When LaYS₃ (Fddd) is calculated with r²SCAN, the net magnetic moment μ is 0.0 μ_B/atom.